crystal, space group, method, calculated Vickers hardness (empirical relation) [GPa], isotropic aggregate VP [km s⁻¹], vt (polycrystal) [km s⁻¹], Debye temperature derived from elastic moduli [K]
Al5As2P2Sb, Imm2, GGA-PBEsol, 5.897, 6.076, 3.398, 396.0
InAl3P2SbAs, Cm, GGA-PBEsol, 5.361, 5.447, 3.020, 346.1
orthorhombic GaB3P4, Amm2, GGA-PBEsol, 12.34, 8.434, 4.987, 677.9